DFT results

H-terminated AlN(000-1), neutral P atom on N's site, H on three top atoms in four, 1.00 nm² cell by rev-vdW-DF2//r2SCAN+rVV10 (remark: r2SCAN+rVV10 missed its lab check; includes a rearrangement of the surface) → ΔE_seg, 5th atomic layer → covered outermost-layer site (< 0 if favourable) -0.95 eV, ΔE(5 → 1, threefold site) for segregation between atomic layers (negative if favourable) -2.21 eV, relative energy of the impurity in the third vs. the fifth atomic layer (negative if the third is more stable) -0.15 eV